| compound | space group | case | theory | lattice strain perpendicular to the (001) planes [%] |
|---|---|---|---|---|
| chalcopyrite-type zinc silicon diphosphide | - | -1.6% biaxial strain in the (001) plane | HSE06 hybrid DFT | 1.473 |
| Ba1 Cu1 P1 S4 | I-4 | +3% biaxial strain in the (001) plane | HSE06 hybrid DFT | -5.627 |
| Ir12Co2Ni intermetallic | I4/m | +0.8% biaxial strain in the (001) plane | DFT (PBEsol) | -0.747 |
| calcium ruthenium oxide CaRuO4 | I41/amd | -2% biaxial strain in the (001) plane | r2SCAN meta-GGA | 1.278 |
| iron titanium silicide Fe4TiSi3 | P4/mmm | +2% biaxial strain in the (001) plane | r2SCAN meta-GGA | -1.040 |
| FeCoPd6 intermetallic | P4/mmm | -2.25% biaxial strain in the (001) plane | DFT (PBEsol) | 2.941 |
| ordered Sr0.2Ca0.8Ag | P4/mmm | +0.5% biaxial strain in the (001) plane | r2SCAN meta-GGA | -0.322 |
| Sc4RuCo intermetallic | P4/mmm | +1.5% biaxial strain in the (001) plane | DFT (PBEsol) | -1.879 |
| AuCu2GeTe4 | I-42m | +3% biaxial strain in the (001) plane | r2SCAN meta-GGA | -4.121 |
| rubidium potassium cadmium oxide RbKCdO2 | I4mm | +1.5% biaxial strain in the (001) plane | HSE06 hybrid DFT | -0.730 |
| Ta3Ge | I-4 | +1.5% biaxial strain in the (001) plane | r2SCAN meta-GGA | -1.002 |
| calcium tungsten nitride Ca3W2N6 | I4/mmm | +1% biaxial strain in the (001) plane | r2SCAN meta-GGA | -0.707 |
| Ni2Cu2Al3 intermetallic | I4mm | -2.4% biaxial strain in the (001) plane | r2SCAN meta-GGA | 3.724 |
| manganese gallium germanide MnGaGe | P4/nmm | -1% biaxial strain in the (001) plane | DFT (PBEsol) | 0.554 |
| Br2 Cl4 Se1 Tl2 | I4/mmm | -3% biaxial strain in the (001) plane | HSE06 hybrid DFT | 2.689 |
| copper aluminium ditelluride (CuAlTe2) | I-42d | +1.5% biaxial strain in the (001) plane | HSE06 hybrid DFT | -1.672 |
| V5MnFe4 intermetallic | P4/mmm | +1.5% biaxial strain in the (001) plane | DFT (PBEsol) | -1.773 |
| SiC | P-4m2 | -1% biaxial strain in the (001) plane | r2SCAN meta-GGA | 0.553 |
| PdNi2In intermetallic | P4/mmm | -1% biaxial strain in the (001) plane | r2SCAN meta-GGA | 1.324 |
| WAl8 | I4/mmm | +2% biaxial strain in the (001) plane | r2SCAN meta-GGA | -2.132 |
| BaAuSn3 intermetallic | I4mm | -2% biaxial strain in the (001) plane | r2SCAN meta-GGA | 2.042 |
| Sc5CoGa4 intermetallic | P4/mmm | -2% biaxial strain in the (001) plane | DFT (PBEsol) | 3.275 |
| Mn2CoGe | P4/mmm | -1.5% biaxial strain in the (001) plane | DFT (PBEsol) | 1.516 |
| barium bismuth oxide Ba3Bi2O7 | I4/mmm | +1% biaxial strain in the (001) plane | r2SCAN meta-GGA | -0.646 |
| ordered Al0.5Ga0.5Te | P4/nmm | -0.5% biaxial strain in the (001) plane | r2SCAN meta-GGA | 0.238 |
| ScSiGeTaO8 | I-4m2 | +2.4% biaxial strain in the (001) plane | r2SCAN meta-GGA | -1.415 |
| BaAl4 | I4/mmm | +0.75% biaxial strain in the (001) plane | r2SCAN meta-GGA | -0.427 |
| BeCu2GeS4 | I-4 | -1.5% biaxial strain in the (001) plane | HSE06 hybrid DFT | 1.589 |
| YCu4Al2 intermetallic | I4/mmm | -1.2% biaxial strain in the (001) plane | r2SCAN meta-GGA | 0.526 |
| scandium chromium germanide ScCr2Ge2 | I4/mmm | -1% biaxial strain in the (001) plane | r2SCAN meta-GGA | 0.619 |
| AgCo4 | I4/m | +1.5% biaxial strain in the (001) plane | DFT (PBEsol) | -2.037 |
| barium cobalt arsenide BaCo6As2 | P4/mmm | +0.8% biaxial strain in the (001) plane | DFT (PBEsol) | -1.113 |